Task: estimate the r²SCAN result for Hg substituting for Zn (Hg_Zn) in Ti3WZn2 (P4/mmm) (on 1 of 8 sublattice sites).
Answer: substitution energy 0.3 eV

Task: estimate the GGA-PBEsol result for Sb substituting for Ta (Sb_Ta) in M'-O4TaY (on 1 of 4 sublattice sites).
Answer: substitution energy 5.4 eV

Task: estimate the r2SCAN+D4 result for Se substituting for Br in CaHSBr (P63mc) (1 in 18).
Answer: substitution energy 2.8 eV

Q: What does HSE give for Se substituting for P (Se_P) in PScZr2 (Cmcm) (on 1 of 6 sublattice sites)?
A: The substitution energy is 0.4 eV.

Q: What does PET-OMat-S (machine-learned potential) give for Ge substituting for Si (Ge_Si) (8-fold site) in Ni4Si4V3 (Immm) (on 1 of 12 sublattice sites)?
A: The substitution energy is 0.7 eV.

Task: estimate the r2SCAN+D3(BJ)-ATM result for Sc substituting for Y (Sc_Y) (site 1 of 2) in AsN2S2Y6 (C2/m) (on 1 of 24 sublattice sites) (remark: doubtful: it includes the strain energy of another functional's geometry).
Answer: substitution energy 0.3 eV

Q: What does r2SCAN+rVV10 give for Pb substituting for Sn (Pb_Sn) in Cu2MgSnTe4 (I-42m) (on 1 of 4 sublattice sites)?
A: The substitution energy is 0.4 eV.

Q: What does GGA-PBEsol give for Al substituting for Ga (site 1 of 2) in monoclinic Ga2S3 (Cc) (1 in 16)?
A: The substitution energy is -0.9 eV.